Ir(111) with 3.9 F per nm² on its terrace, etch step *IrF3 + *F → IrF4(g) (the Ir is an adatom, and takes F from the terrace), 1.02 nm² cell / rev-vdW-DF2//r2SCAN+rVV10 (remark: not checked against measurements; the open-shell product is less sure) / net reaction energy after product desorption: 2.83 eV / desorption energy (E_des) of the gas-phase product: 2.29 eV / product desorption energy from the most stable adsorption geometry found: 2.37 eV
CF3CO(ads) → CF3(ads) + CO(ads) on I-covered Rh(111), initial I coverage 4.0 atoms nm⁻², 1.01 nm² cell / rev-vdW-DF2 (remark: not checked against measurements) / surface reaction energy ΔE, each adsorbate in its own cell: -0.91 eV
methylated amorphous SiO2 with 2.8 Si-CH3/nm² and 1.4 OH/nm² (model of SiOCH), reaction Mo(CO)6 → Mo(CO)5* + CO, 1.45 nm² cell / HSE06-D3(BJ)//r2SCAN+rVV10 (remark: not checked against measurements; one patch of a glass that a learned potential made; the slab may have a lower form) / reaction energy with the products still adsorbed, referenced to the separated reactants: 0.35 eV / net reaction energy with reactants and products at infinite separation: 0.51 eV / product desorption energy: 0.16 eV
loss of one I atom from adsorbed MoO2I2 to the Mo(110) surface, leaving MoO2I* and I*, at an oxygen precoverage of 10.7 atoms per nm², 1.12 nm² cell / rev-vdW-DF2 (remark: this method puts whole depositions too far uphill; the layer rearranges into a higher form than its reference, and a lower one may exist; it may split as it lands; the layer has a lower arrangement that the search missed) / surface reaction energy ΔE, each adsorbate in its own cell: -0.64 eV
amorphous HfO2 with 6.7 OH per nm², reaction O-H* + Hf(NMe2)4 → O-Hf(NMe2)3* + HNMe2 (Hf(NMe2)4 = tetrakis(dimethylamido)hafnium) at a full inhibitor layer of aniline (bound by aniline + OH* → C6H6N* + H2O; 4.2 per nm²), 1.19 nm² cell / ωB97M-V//r2SCAN+rVV10 (remark: not checked against measurements; a surface atom is drawn up, over an unknown barrier; one patch of a glass that a learned potential made) / reaction energy with the products still adsorbed, referenced to the separated reactants: -0.16 eV / net reaction energy with reactants and products at infinite separation: 0.32 eV
N(CH3)2(ads) → CH3NCH2(ads) + H(ads) on Al3Sc(111) with mixed Al/Sc termination / optB88-vdW//rev-vdW-DF2 (remark: not checked against measurements) / surface reaction energy ΔE, each adsorbate in its own cell: -0.45 eV
scission of surface-bound NH2NH into surface-bound NH2 and NH on the Hf/N termination of HfN(100) / r2SCAN+rVV10//rev-vdW-DF2 (remark: not checked against measurements; the program warned about an electronic state) / surface reaction energy ΔE, each adsorbate in its own cell: -1.69 eV
amorphous SiBCN with 8% H (modelled as Si28B24N54C8H10), reaction B-C + H2O → B-OH + H-C of one molecule with one B-C bond, lowest found in a search over such bonds / rev-vdW-DF2 on r2SCAN+rVV10 geometries (remark: the same calculation in r2SCAN+rVV10 missed its lab check on reaction energies; the glass is a bond-switching model; this glass's gap and easiest reactions may be those of defects) / reaction energy ΔE referenced to the isolated molecule and the bare glass, negative if favorable: -2.27 eV
a-SiCN:H (39 at.% H, Si36N22C28H54), reaction Si-C + HF → Si-F + H-C of one molecule with one Si-C bond, at one 1.89 Å bond picked for a low product, with the attacked Si bonded to 1 H, 1 N and 2 C, and the leaving C to 1 H and 3 Si at angles of 90°, 110° and 146° to the bond / rev-vdW-DF2 on r2SCAN+rVV10 geometries (remark: the same calculation in r2SCAN+rVV10 missed its lab check on reaction energies; the glass is a bond-switching model) / reaction energy ΔE referenced to the isolated molecule and the bare glass, negative if favorable: -2.42 eV
scission of surface-bound Co(CO)2(NO) into surface-bound Co(CO)2 and NO on the Co/Si termination of CoSi2(110) / rev-vdW-DF2 (remark: this method puts whole depositions too far uphill) / surface reaction energy ΔE, each adsorbate in its own cell: -0.14 eV
bare Ru(0001), reaction [C6H15O3Si]* + HfCp(NMe2)3 → NMe2* + [C6H15O3Si]Hf(C5H5)(NMe2)2* (HfCp(NMe2)3 = (cyclopentadienyl)tris(dimethylamido)hafnium) at a full inhibitor layer of trimethoxy(propyl)silane (bound by Si(nPr)(OMe)3 → SiC6H15O3* + ½ H2; 1.9 per nm²), 1.57 nm² cell / optB88-vdW//r2SCAN+rVV10 (remark: not checked against measurements) / reaction energy with the products still adsorbed, referenced to the separated reactants: 0.42 eV
the reaction CoF2* → CoF* + F* on Co(0001) / rev-vdW-DF2 (remark: this method puts whole depositions too far uphill) / surface reaction energy ΔE, each adsorbate in its own cell: -0.02 eV